{"formula": "anatase TiO2", "case": "N on the O site (N_O), net magnetization 0 μB (q = +5), 1 μB (q = +4)", "xc": "HSE06", "remark": "it has rearranged away from the named sites; one charge is never the lowest (negative U)", "transition level above valence band (+5/+4) [eV]": 2.30, "transition level below conduction band (+5/+4) [eV]": 1.38}
{"formula": "InAl3As4", "sg": "#215", "case": "Si on the In site (Si_In), ordered phase of the alloy", "xc": "DD-RSH-CAM", "remark": "this method missed its lab check", "transition level above valence band (+1/-1) [eV]": 2.11, "transition level below conduction band (+1/-1) [eV]": 0.15}
{"formula": "BiSbTe3", "sg": "#10", "case": "Li on the Sb site (Li_Sb), ordered phase of the alloy", "xc": "r²SCAN+rVV10 with HSE06 band edges + a hydrogenic model with r²SCAN's band mass", "remark": "an unsure finite-size correction; spin-orbit coupling matters here, and is left out; this method missed its lab check", "transition level above valence band (0/-1) [eV]": 0.00, "transition level below conduction band (0/-1) [eV]": 0.60, "transition level above valence band (-1/-2) [eV]": 0.00, "transition level below conduction band (-1/-2) [eV]": 0.60}
{"formula": "GaAl3P4", "sg": "P-43m", "case": "Ir on Al's site, an ordered alloy", "xc": "DD-RSH-CAM", "remark": "spin-orbit coupling matters here, and is left out; less sure for a partly filled d or f shell; a charge may not be stable", "transition level above valence band (-1/-2) [eV]": 2.39, "transition level below conduction band (-1/-2) [eV]": 0.07}
{"formula": "wurtzite BeO", "sg": "P63mc", "case": "Bi on Be's site", "xc": "HSE06", "remark": "spin-orbit coupling matters here, and is left out; the host's gap may be too narrow", "transition level above valence band (0/-1) [eV]": 6.72, "transition level below conduction band (0/-1) [eV]": 2.85}
{"formula": "Al2SbAs", "sg": "#115", "case": "Te on the Sb site (Te_Sb), ordered phase of the alloy", "xc": "DD-RSH-CAM + a hydrogenic model with r²SCAN's band mass", "remark": "spin-orbit coupling matters here, and is left out; this method missed its lab check", "transition level above valence band (+1/0) [eV]": 1.40, "transition level below conduction band (+1/0) [eV]": 0.02}
{"formula": "excess Au atom dissolved in fluorosilicate glass (SiOF) at 7% F", "case": "ground-state site in each structural model, averaged over models", "xc": "HSE06 on r²SCAN geometries", "remark": "not checked against measurements; the glass is a bond-switching model", "transition level above valence band (+1/0) [eV]": 4.07, "transition level above valence band (0/-1) [eV]": 5.23}
{"formula": "orthorhombic YF3", "sg": "Pnma", "case": "Br on F's site, on the 4c site with 3 Y + 8 F neighbours at a mean 2.63 Å", "xc": "DD-RSH-CAM", "remark": "a charge may not be stable; the host's gap may be too wide", "transition level above valence band (+2/+1) [eV]": 4.68, "transition level below conduction band (+2/+1) [eV]": 8.84, "transition level above valence band (+1/0) [eV]": 4.76, "transition level below conduction band (+1/0) [eV]": 8.76}
{"formula": "InAl7N8", "sg": "#8", "case": "Re on the In site (Re_In), ordered phase of the alloy", "xc": "G0W0 from r²SCAN + r²SCAN relaxation energies", "remark": "spin-orbit coupling matters here, and is left out; less sure for a partly filled d or f shell; a charge may not be stable; an unsure finite-size correction; the host's gap may be too narrow; not converged with the cell's size; not checked against measurements", "transition level above valence band (+4/+3) [eV]": 0.25}
{"formula": "In3AlAs4", "sg": "#215", "case": "Sr on the In site (Sr_In), ordered phase of the alloy", "xc": "HSE06", "remark": "spin-orbit coupling matters here, and is left out; a lower state may be missing; a charge may not be stable; not checked against measurements", "transition level above valence band (+1/0) [eV]": 0.18, "transition level below conduction band (+1/0) [eV]": 0.86, "transition level above valence band (0/-1) [eV]": 0.26, "transition level below conduction band (0/-1) [eV]": 0.78}
{"formula": "C", "sg": "#227", "case": "interstitial H atom next to a substitutional S impurity (H_i–S_C), minimum-energy configuration at every charge state", "xc": "DD-r²SCAN", "transition level above valence band (+1/0) [eV]": 4.13, "pressure coefficient of the transition level's height above the valence band (+1/0) [meV/GPa]": 3, "pressure coefficient of the transition level's depth below the conduction band (+1/0) [meV/GPa]": 2}
{"formula": "4H-SiC", "sg": "P63mc", "case": "Si on C's site next to interstitial H, on the quasi-cubic site of C, net spin 0 μB at charge +1 and 1 μB at charge 0, in a metastable form at charge 0", "xc": "r2SCAN", "remark": "one charge is never the lowest (negative U); this method missed its lab check", "transition level above valence band (+1/0) [eV]": 1.82, "transition level below conduction band (+1/0) [eV]": 0.79}
{"formula": "single Ni impurity atom in a borosilicate glass of composition four B to 15 Si", "case": "ground-state site in each structural model, averaged over models", "xc": "PBEsol on r²SCAN geometries", "remark": "not checked against measurements; the glass is a bond-switching model", "transition level above valence band (+2/+1) [eV]": 0.62, "transition level above valence band (+1/0) [eV]": 2.88, "transition level above valence band (0/-1) [eV]": 4.23}
{"formula": "hexagonal La2O3", "sg": "#164", "case": "C on the La site (C_La), spin state with total moment 3 μB for defect charge +4 and 2 μB for defect charge +3, metastable form of the defect at charge +3", "xc": "HISS", "remark": "it has rearranged away from the named sites; the same atoms are lower as another defect; the spin is unsure; the host itself traps this carrier about as well; this method missed its lab check", "transition level above valence band (+4/+3) [eV]": 0.89, "transition level below conduction band (+4/+3) [eV]": 5.00}
{"formula": "monoclinic Ga2O3", "case": "Ga monovacancy next to S on the O site (V_Ga–S_O), Ga site with 4 O neighbours at a mean 1.84 Å and O site with 3 Ga neighbours at a mean 1.87 Å, magnetic moment 0 μ_B at q = +3 and 1 μ_B at q = +2", "xc": "r2SCAN", "remark": "it has rearranged away from the named sites; the same atoms are lower as another defect; one charge is never the lowest (negative U); this method missed its lab check", "transition level above valence band (+3/+2) [eV]": 2.39, "transition level below conduction band (+3/+2) [eV]": 0.63}
{"formula": "bixbyite In2O3", "case": "Os on the In site (Os_In), In sublattice position coordinated by 6 O atoms, mean separation 2.18 Å, total spin magnetization 3 μB (charge state +2), 2 μB (charge state +1)", "xc": "HSE06", "transition level above valence band (+2/+1) [eV]": 2.13, "transition level below conduction band (+2/+1) [eV]": 0.47}
{"formula": "Al8SbAs7", "sg": "#216", "case": "interstitial Cr atom (Cr_i), ordered phase of the alloy", "xc": "r²SCAN with HSE06 band edges", "remark": "a lower state may be missing; less sure for a partly filled d or f shell; a charge may not be stable", "transition level above valence band (+2/+1) [eV]": 0.07, "transition level below conduction band (+2/+1) [eV]": 1.58}
{"formula": "c-Si", "case": "substitutional Te impurity next to a substitutional Bi impurity (Te_Si–Bi_Si), net magnetization 1 μB (q = +2), 0 μB (q = +1)", "xc": "DD-r²SCAN", "remark": "one charge is never the lowest (negative U); it has rearranged away from the named sites; the pair isn't bound at some charges", "transition level above valence band (+2/+1) [eV]": 0.09, "transition level below conduction band (+2/+1) [eV]": 1.06}
{"formula": "Pb2ZrTiO6", "sg": "#160", "case": "As on the O site (As_O), 9b site bonded to 1 Zr, 1 Ti and 1 Pb, average bond length 2.19 Å", "xc": "r²SCAN with HSE06 band edges", "remark": "an unsure finite-size correction; the host's gap is unsure; this method missed its lab check", "transition level above valence band (+7/+5) [eV]": 1.03, "transition level below conduction band (+7/+5) [eV]": 2.85}
{"formula": "HfZrO4", "sg": "#7", "case": "interstitial H atom next to Ta on the Hf site (H_i–Ta_Hf), alloy with ordered site occupancies, energetically preferred defect structure taken separately for each charge", "xc": "DD-r²SCAN", "remark": "not checked against measurements", "transition level above valence band (0/-1) [eV]": 5.13, "pressure coefficient of the transition level's height above the valence band (0/-1) [meV/GPa]": 19, "pressure coefficient of the transition level's depth below the conduction band (0/-1) [meV/GPa]": -6}
{"formula": "α-quartz SiO2", "case": "S on the O site next to S on the O site (S_O–S_O), minimum-energy configuration at every charge state", "xc": "r2SCAN", "remark": "not checked against measurements", "transition level above valence band (+2/+1) [eV]": 0.65}
{"formula": "interstitial W inside the layer in free-standing monolayer WSi2N4", "xc": "HSE06", "remark": "the same atoms are lower as another defect; such values missed their lab check", "transition level above valence band (+1/0) [eV]": 0.50, "transition level below conduction band (+1/0) [eV]": 2.13, "transition level relative to the vacuum level (+1/0) [eV]": -4.98, "transition level above valence band (0/-1) [eV]": 2.28, "transition level below conduction band (0/-1) [eV]": 0.36, "transition level relative to the vacuum level (0/-1) [eV]": -3.21}
{"formula": "stibnite Sb2S3", "sg": "Pnma", "case": "Y on Sb's site, on the 4c site with 5 S neighbours at a mean 2.70 Å", "xc": "DD-RSH-CAM", "remark": "a lower state may be missing; the carriers may be the host's own", "transition level above valence band (+2/0) [eV]": 0.44, "transition level below conduction band (+2/0) [eV]": 1.37, "transition level above valence band (0/-2) [eV]": 1.45, "transition level below conduction band (0/-2) [eV]": 0.36}
{"formula": "sphalerite ZnTe", "case": "interstitial Cr atom (Cr_i)", "xc": "DD-RSH-CAM", "remark": "a lower state may be missing; the guest may have taken a host atom's site; spin-orbit coupling matters here, and is left out; less sure for a partly filled d or f shell; a charge may not be stable; this method missed its lab check", "transition level above valence band (0/-1) [eV]": 2.53, "transition level below conduction band (0/-1) [eV]": 0.27}
{"formula": "YAG (Y3Al5O12)", "sg": "Ia-3d", "case": "Br on O's site", "xc": "r²SCAN with HSE06 band edges", "remark": "the host's gap may be too narrow; the carriers probably lie mostly on the host's atoms; this method missed its lab check", "transition level above valence band (+2/+1) [eV]": 1.11, "transition level below conduction band (+2/+1) [eV]": 5.15}
{"formula": "BN", "sg": "F-43m", "case": "vacancy of B, net spin 2 μB at charge -1 and 1 μB at charge -2", "xc": "HSE06", "transition level above valence band (-1/-2) [eV]": 2.86, "transition level below conduction band (-1/-2) [eV]": 2.93}
{"formula": "monoclinic ZrO2", "sg": "#14", "case": "Nb on the Zr site next to Ca on the Zr site (Nb_Zr–Ca_Zr), minimum-energy configuration at every charge state", "xc": "r2SCAN", "remark": "its two charges lie on unlike sites or axes; not checked against measurements", "transition level above valence band (-1/-2) [eV]": 3.61, "pressure coefficient of the transition level's height above the valence band (-1/-2) [meV/GPa]": 15, "pressure coefficient of the transition level's depth below the conduction band (-1/-2) [meV/GPa]": -15}
{"formula": "β-Si3N4", "sg": "#176", "case": "C on the Si site next to C on the Si site (C_Si–C_Si), spin state with total moment 0 μB for defect charge 0 and 1 μB for defect charge -1, metastable form of the defect at charge -1", "xc": "HSE06", "remark": "one charge is never the lowest (negative U); the pair isn't bound at some charges", "transition level above valence band (0/-1) [eV]": 3.79, "transition level below conduction band (0/-1) [eV]": 1.97}
{"formula": "wurtzite AlN", "sg": "#186", "case": "N interstitial next to Ga on the Al site (N_i–Ga_Al), minimum-energy configuration at every charge state", "xc": "DD-r²SCAN", "remark": "not checked against measurements", "transition level above valence band (+3/+2) [eV]": 0.51, "pressure coefficient of the transition level's height above the valence band (+3/+2) [meV/GPa]": -14, "pressure coefficient of the transition level's depth below the conduction band (+3/+2) [meV/GPa]": 58}
{"formula": "vacancy of Pt beside an adatom of H in free-standing monolayer 1T-PtSe2", "xc": "rev-vdW-DF2", "remark": "depends on the cell's size; the same atoms are lower as another defect; such values missed their lab check", "transition level above valence band (0/-1) [eV]": 1.27, "transition level below conduction band (0/-1) [eV]": 0.04, "transition level relative to the vacuum level (0/-1) [eV]": -4.59}
{"formula": "alpha-Al2O3", "case": "interstitial W atom (W_i), net magnetization 0 μB (q = +4), 1 μB (q = +3)", "xc": "r2SCAN", "remark": "the same atoms are lower as another defect; one charge is never the lowest (negative U); the spin is unsure; it has rearranged away from the named sites; this method missed its lab check", "transition level above valence band (+4/+3) [eV]": 2.45, "transition level below conduction band (+4/+3) [eV]": 4.70}
{"formula": "oxygen interstitial defect in a-In-Zn-O, In/Zn = 1/1", "case": "at a site where it rests at charge 0 as a peroxide ion, with O bonded to In at 2.19 Å, In at 2.23 Å, In at 2.30 Å, and O bonded to Zn at 1.99 Å, In at 2.27 Å", "xc": "r2SCAN", "remark": "a learned potential made the glass; not checked against measurements, and a related check on crystals missed; a single hole may be bound too weakly; one site in one model; includes a lasting rearrangement of the glass", "transition level above valence band (-1/-2) [eV]": 0.22}